r2SCAN meta-GGA predicts that sudburyite (PdSb) has a spectral width of the hyperbolic region of 0.00 eV, a CIELAB chroma of 11, a CIELAB lightness of 87, a CIE a* of -2, a CIE b* of 11 and a smallest eigenvalue of the plasma frequency tensor of 6.77 eV.
r2SCAN meta-GGA gives Y3Ge5 in Fdd2 a spectral width of the hyperbolic region of 0.00 eV, a CIELAB chroma of 2, a CIELAB lightness of 77, a CIE a* of 0.00, a CIE b* of 2 and a smallest eigenvalue of the plasma frequency tensor of 1.77 eV.
r2SCAN meta-GGA gives delta3-MoN a spectral width of the hyperbolic region of 0.00 eV, a CIELAB chroma of 4, a CIELAB lightness of 77.9, a CIE a* of 2, a CIE b* of 3 and a smallest eigenvalue of the plasma frequency tensor of 3.33 eV.
r2SCAN meta-GGA predicts that Ti2Nb3Mo4 in P-3m1 has a spectral width of the hyperbolic region of 0.00 eV, a CIELAB chroma of 1, a CIELAB lightness of 81, a CIE a* of 1, a CIE b* of 1 and a smallest eigenvalue of the plasma frequency tensor of 4.96 eV.
r2SCAN+rVV10 gives Sc2BiTe in P63/mmc a spectral width of the hyperbolic region of 0.00 eV, a CIELAB chroma of 5, a CIELAB lightness of 65, a CIE a* of 2, a CIE b* of -5 and a smallest eigenvalue of the plasma frequency tensor of 2.84 eV.
r2SCAN meta-GGA gives Hg7In in Fm-3m a spectral width of the hyperbolic region of 0.00 eV, a CIELAB chroma of 7, a CIELAB lightness of 83, a CIE a* of -3, a CIE b* of -7 and a smallest eigenvalue of the plasma frequency tensor of 5.07 eV.
r2SCAN meta-GGA predicts that ZrNb3C4 in R-3m has a spectral width of the hyperbolic region of 0.00 eV, a CIELAB chroma of 8, a CIELAB lightness of 65.9, a CIE a* of 7, a CIE b* of 4 and a smallest eigenvalue of the plasma frequency tensor of 5.34 eV.
r2SCAN meta-GGA predicts that MnFe4SiB2 in I4/mcm has a spectral width of the hyperbolic region of 0.00 eV, a CIELAB chroma of 5, a CIELAB lightness of 78.6, a CIE a* of 0.00, a CIE b* of 5 and an ω_p,mid/ω_p,max (principal values) of 1.
r2SCAN meta-GGA gives Ta2Se in C2/m a spectral width of the hyperbolic region of 0.00 eV, a CIELAB chroma of 3, a CIELAB lightness of 76.3, a CIE a* of 0.00, a CIE b* of 3 and a smallest eigenvalue of the plasma frequency tensor of 2.36 eV.
r2SCAN meta-GGA predicts that Ni in Fm-3m has a spectral width of the hyperbolic region of 0.00 eV, a CIELAB chroma of 3, a CIELAB lightness of 87, a CIE a* of -2, a CIE b* of -2 and a smallest eigenvalue of the plasma frequency tensor of 7.79 eV.
r2SCAN meta-GGA predicts that TlNbS2 in P-6m2 has a spectral width of the hyperbolic region of 0.00 eV, a CIELAB chroma of 6, a CIELAB lightness of 67.1, a CIE a* of -4, a CIE b* of -5 and a smallest eigenvalue of the plasma frequency tensor of 1.88 eV.
r2SCAN meta-GGA gives Tm6Pd2Al in Immm a spectral width of the hyperbolic region of 0.00 eV, a CIELAB chroma of 2, a CIELAB lightness of 79, a CIE a* of 2, a CIE b* of 1 and a smallest eigenvalue of the plasma frequency tensor of 1.51 eV.
r2SCAN+rVV10 gives La2Sn3Bi3 in Pmmm a spectral width of the hyperbolic region of 0.00 eV, a CIELAB chroma of 2, a CIELAB lightness of 84.8, a CIE a* of -1, a CIE b* of 2 and a smallest eigenvalue of the plasma frequency tensor of 5.99 eV.
r2SCAN meta-GGA gives Sc4SbTe3 in I4/mmm a spectral width of the hyperbolic region of 0.00 eV, a CIELAB chroma of 6, a CIELAB lightness of 58, a CIE a* of 1, a CIE b* of -6 and a smallest eigenvalue of the plasma frequency tensor of 2.86 eV.
r2SCAN meta-GGA gives Ge2Te3 in P-31m a spectral width of the hyperbolic region of 0.00 eV, a CIELAB chroma of 6, a CIELAB lightness of 69, a CIE a* of 1, a CIE b* of -6 and a smallest eigenvalue of the plasma frequency tensor of 2.81 eV.
r2SCAN meta-GGA predicts that Ta4GaSi in I422 has a spectral width of the hyperbolic region of 0.00 eV, a CIELAB chroma of 1, a CIELAB lightness of 77, a CIE a* of 0.00, a CIE b* of 1 and a smallest eigenvalue of the plasma frequency tensor of 2.68 eV.
r2SCAN meta-GGA gives Sc5Sb4Se in Immm a spectral width of the hyperbolic region of 0.00 eV, a CIELAB chroma of 1, a CIELAB lightness of 71, a CIE a* of -1, a CIE b* of 0.0 and a smallest eigenvalue of the plasma frequency tensor of 2.78 eV.
r2SCAN+rVV10 predicts that Ag3TeSe4 in Cmmm has a spectral width of the hyperbolic region of 0.00 eV, a CIELAB chroma of 2, a CIELAB lightness of 85, a CIE a* of -2, a CIE b* of 0.0 and a smallest eigenvalue of the plasma frequency tensor of 4.24 eV.
r2SCAN meta-GGA predicts that NbW5 in Cmmm has a spectral width of the hyperbolic region of 0.00 eV, a CIELAB chroma of 3, a CIELAB lightness of 79, a CIE a* of 2, a CIE b* of 3 and a smallest eigenvalue of the plasma frequency tensor of 6.77 eV.
r2SCAN meta-GGA predicts that Zr2Cu7 in C2/m has a spectral width of the hyperbolic region of 0.00 eV, a CIELAB chroma of 4, a CIELAB lightness of 80, a CIE a* of 1, a CIE b* of 4 and a smallest eigenvalue of the plasma frequency tensor of 3.19 eV.
r2SCAN meta-GGA predicts that V6SiC3 in P21/m has a spectral width of the hyperbolic region of 0.00 eV, a CIELAB chroma of 5, a CIELAB lightness of 79, a CIE a* of 0.00, a CIE b* of 5 and a smallest eigenvalue of the plasma frequency tensor of 2.24 eV.
r2SCAN meta-GGA predicts that La3Cu2Ge4 in P-62m has a spectral width of the hyperbolic region of 0.00 eV, a CIELAB chroma of 6, a CIELAB lightness of 74, a CIE a* of -1, a CIE b* of 6 and a smallest eigenvalue of the plasma frequency tensor of 2.35 eV.
r2SCAN+rVV10 gives Sc3S2 in R-3m a spectral width of the hyperbolic region of 0.00 eV, a CIELAB chroma of 19, a CIELAB lightness of 76, a CIE a* of 3, a CIE b* of 19 and a smallest eigenvalue of the plasma frequency tensor of 2.61 eV.
r2SCAN meta-GGA predicts that LiErSn in P63mc has a spectral width of the hyperbolic region of 0.00 eV, a CIELAB chroma of 11, a CIELAB lightness of 76, a CIE a* of 1, a CIE b* of 10 and a smallest eigenvalue of the plasma frequency tensor of 1.75 eV.
r2SCAN meta-GGA gives hexagonal Fe3Sn a spectral width of the hyperbolic region of 0.00 eV, a CIELAB chroma of 2, a CIELAB lightness of 77, a CIE a* of -1, a CIE b* of -1 and a smallest eigenvalue of the plasma frequency tensor of 5.00 eV.
r2SCAN+rVV10 gives Ta8W in I4/mmm a spectral width of the hyperbolic region of 0.00 eV, a CIELAB chroma of 4, a CIELAB lightness of 71, a CIE a* of 4, a CIE b* of -1 and a smallest eigenvalue of the plasma frequency tensor of 6.28 eV.
r2SCAN meta-GGA gives PaRhAl5 in P4/mmm a spectral width of the hyperbolic region of 0.00 eV, a CIELAB chroma of 2, a CIELAB lightness of 79.1, a CIE a* of 0.00, a CIE b* of 2 and a smallest eigenvalue of the plasma frequency tensor of 2.28 eV.
r2SCAN meta-GGA gives Zr2CN in R-3m a spectral width of the hyperbolic region of 0.00 eV, a CIELAB chroma of 24, a CIELAB lightness of 53, a CIE a* of 23, a CIE b* of -3 and a smallest eigenvalue of the plasma frequency tensor of 6.38 eV.
r2SCAN meta-GGA gives Zr4Ga2S in C2/m a spectral width of the hyperbolic region of 0.00 eV, a CIELAB chroma of 3, a CIELAB lightness of 76, a CIE a* of 1, a CIE b* of 3 and a smallest eigenvalue of the plasma frequency tensor of 3.09 eV.
r2SCAN meta-GGA gives ScTc in Pmma a spectral width of the hyperbolic region of 0.00 eV, a CIELAB chroma of 7, a CIELAB lightness of 75.3, a CIE a* of 6, a CIE b* of 3 and a smallest eigenvalue of the plasma frequency tensor of 3.23 eV.
r2SCAN meta-GGA gives Mn3GeC in I4/mcm a spectral width of the hyperbolic region of 0.00 eV, a CIELAB chroma of 7, a CIELAB lightness of 76.9, a CIE a* of 1, a CIE b* of 7 and a smallest eigenvalue of the plasma frequency tensor of 1.90 eV.
r2SCAN meta-GGA gives Hf9W4S in P63/mmc a spectral width of the hyperbolic region of 0.00 eV, a CIELAB chroma of 5, a CIELAB lightness of 78.3, a CIE a* of 0.00, a CIE b* of 5 and a smallest eigenvalue of the plasma frequency tensor of 1.95 eV.